compound & symmetry & theory & softest optical mode frequency at q = 0 (negative if unstable) [cm⁻¹] \\
\hline
platinum silicide & No. 198 & PBE & 52.12 \\